Simulation summary

| formula | case | method | remark | result |
|---|---|---|---|---|
| reaction Ru(chd)* + O* → Ru* + cyclo[CH(O)CH2CH2CHCHCH]* on Ru(10-11) | chd: 1,3-cyclohexadiene | r2SCAN+rVV10//rev-vdW-DF2 | this method puts whole depositions too far uphill | ΔE of reaction with adsorbates at infinite separation 0.85 eV |
| Mo(110) surface reaction step MoOCl4(s) + SiH3(s) → MoOCl3(s) + SiH3Cl(s), with (s) denoting an adsorbed surface species | - | r2SCAN+rVV10//rev-vdW-DF2 | this method puts whole depositions too far uphill | ΔE of reaction with adsorbates at infinite separation -0.08 eV |
| SiI2(ads) → SiI(ads) + I(ads) on Si-terminated CoSi2(111) | - | rev-vdW-DF2 | not checked against measurements | ΔE of reaction with adsorbates at infinite separation -0.38 eV |
| reaction Rh(Me-amd)* + H* → Rh* + HMe-amd* on Rh(111) | HMe-amd: N,N'-dimethylacetamidine, Me-amd: N,N'-dimethylacetamidinate | rev-vdW-DF2 | this method puts whole depositions too far uphill | ΔE of reaction with adsorbates at infinite separation 0.08 eV |
| (2×1) Si(100) with Br on every dimer atom, one each | etch step (*Si)2(*SiBr)SiBr + H(g) → Si-H-Si, with the radical bridging the two atoms whose bond has parted (H• breaking the Si-Si dimer bond), 1.18 nm² cell | HSE06-D3(BJ)//r2SCAN+rVV10 | not checked against measurements; the product isn't quite the equation's | reaction energy ΔE = E(product) − E(separated reactants), most favorable site found -1.18 eV |
| CH2CHC* → CHCHC* + H* on the Si-terminated tetragonal MoSi2(112) surface | - | rev-vdW-DF2 | not checked against measurements | ΔE of reaction with adsorbates at infinite separation 0.13 eV |
| step in which adsorbed TaBr5 and adsorbed SiI3 react to give adsorbed TaBr4 and adsorbed SiBrI3 on Si-terminated TaSi2(10-12) | - | RPBE//rev-vdW-DF2 | this method puts whole depositions too far uphill | ΔE of reaction with adsorbates at infinite separation 0.34 eV |
| reaction AlH(acac)* → Al(acac)* + H* on Ir(111) | acac: acetylacetonate | r2SCAN+rVV10//rev-vdW-DF2 | this method puts whole depositions too far uphill | ΔE of reaction with adsorbates at infinite separation 0.11 eV |